First-principles data

When a surface Hf atom (bonded to 4 O and 3 F; 2.7 Å below the adsorbate-free surface's top heavy atom) beside intact adsorbed SiMe3Cl on fluorinated monoclinic HfO2(-111), with 18.3 F per nm² (coverage 0.76 per nm²) is calculated with r2SCAN ΔSCF on r2SCAN+rVV10 geometries (remark: its lab check passed, but had no case like this; the surface is metastable, as it has a lower form; a bond of the surface opens; less sure for a transition metal in a compound), the core-level Hf 4f7/2 binding-energy shift (relative to the substrate's own line) is 0.75 eV, the initial-state part of the Hf 4f7/2 shift (relative to the substrate's own line) is 0.58 eV and the final-state (screening) part of the Hf 4f7/2 shift (relative to the substrate's own line) is 0.17 eV.